Calculations on AlScInN3 [P2/m] with GGA-PBEsol yield a directionally averaged hole effective mass (harmonic mean) of 0.435 m0, a G_Hill of 132.5 GPa, an E_Hill of 328.1 GPa, a ν (Hill average) of 0.238 and a speed of sound (longitudinal, polycrystalline) of 8.097 km/s.
Calculations on SrBa3Cs4As2Sb2 [Fmm2] with GGA-PBEsol (remark: doubtful) yield a directionally averaged hole effective mass (harmonic mean) of 0.909 m0.
With GGA-PBEsol, we obtain for NiGeO3 [R3c] (remark: not the ground state; doubtful: the gap is so narrow that the bands may be inverted) a directionally averaged hole effective mass (harmonic mean) of 2.341 m0.
With HSE, we obtain for AgNaPo [P4/nmm] (remark: doubtful: the gap is so narrow that the bands may be inverted) a directionally averaged hole effective mass (harmonic mean) of 0.081 m0.
Calculations on NaKAuP (sodium potassium gold phosphide) [Ama2] with BEEF-vdW yield a directionally averaged hole effective mass (harmonic mean) of 0.773 m0.
Calculations on SnCs2Br2Cl2I2 [Fmmm] with r²SCAN (remark: doubtful) yield a directionally averaged hole effective mass (harmonic mean) of 0.999 m0.
With BLYP, we obtain for PoAlGaTe4 [I-4] a directionally averaged hole effective mass (harmonic mean) of 1.044 m0.
Calculations on Ca3SnF2 [Cmcm] with r²SCAN (remark: doubtful) yield a directionally averaged hole effective mass (harmonic mean) of 0.558 m0.
With r²SCAN, we obtain for Zn2Ge2P3As [C2] a directionally averaged hole effective mass (harmonic mean) of 0.207 m0.
Calculations on BaSr5Se2Te4 [C2/m] with r²SCAN yield a directionally averaged hole effective mass (harmonic mean) of 0.432 m0, a Γ-point frequency of the computational cell's topmost phonon branch of 148.5 cm^-1 and a mixing enthalpy with respect to Immm Sr3SeTe2 and Immm Ba3SeTe2 of 6.720 meV atom⁻¹.
With GGA-PBEsol, we obtain for CdNaPS4 [I-4] a directionally averaged hole effective mass (harmonic mean) of 1.593 m0, a G_Hill of 3.42 GPa, an E_Hill of 9.80 GPa, a C11 of 36.24 GPa and a C12 of 18.07 GPa.
Calculations on Rb2NaTlI4 (rubidium sodium thallium iodide) [P2/m] with r2SCAN+rVV10+SOC yield a directionally averaged hole effective mass (harmonic mean) of 1.087 m0.
Calculations on MgHg2Be2S5 [Imm2] with r²SCAN yield a directionally averaged hole effective mass (harmonic mean) of 0.523 m0.
Calculations on AlScIn2N4 (aluminum scandium indium nitride) [Cm] with GGA-PBEsol yield a directionally averaged hole effective mass (harmonic mean) of 0.670 m0, a G_Hill of 116.2 GPa, an E_Hill of 291.7 GPa, a ν (Hill average) of 0.255 and a speed of sound (longitudinal, polycrystalline) of 7.304 km/s.
Calculations on ScGaMgSe2Te2 [C2] with r²SCAN yield a directionally averaged hole effective mass (harmonic mean) of 0.831 m0.
Calculations on Ga3AlPSb3 [Pmm2] with r²SCAN yield a directionally averaged hole effective mass (harmonic mean) of 0.116 m0.
With r²SCAN, we obtain for Ag2ZnSnS3Te [Cm] (remark: doubtful) a directionally averaged hole effective mass (harmonic mean) of 0.260 m0.
Calculations on RbYTe2 (rubidium yttrium telluride) [R3m] with GGA-PBEsol (remark: doubtful) yield a directionally averaged hole effective mass (harmonic mean) of 0.395 m0.
Calculations on TiSi3C4 [P3m1] with GFN1-xTB (tight binding) yield a directionally averaged hole effective mass (harmonic mean) of 1.247 m0, a G_Hill of 91.35 GPa, an E_Hill of 236.1 GPa, a C11 of 359.2 GPa and a C12 of 130.7 GPa.
Calculations on HfTi2SiO8 [Cmm2] with GGA-PBEsol yield a directionally averaged hole effective mass (harmonic mean) of 2.236 m0.
Calculations on Ti2Pt2S6TeSe [Cm] with MS1 yield a directionally averaged hole effective mass (harmonic mean) of 0.704 m0.
With rVV10, we obtain for CuC2NH2I [P-1] (remark: doubtful) a directionally averaged hole effective mass (harmonic mean) of 0.947 m0.
With r²SCAN, we obtain for HgInBr [F-43m] a directionally averaged hole effective mass (harmonic mean) of 0.194 m0.
Calculations on MgSnCl6 (magnesium tin chloride) [R-3] with GGA-PBEsol yield a directionally averaged hole effective mass (harmonic mean) of 0.955 m0, a G_Hill of 18.52 GPa, an E_Hill of 45.04 GPa, a C11 of 44.19 GPa and a C12 of 8.51 GPa.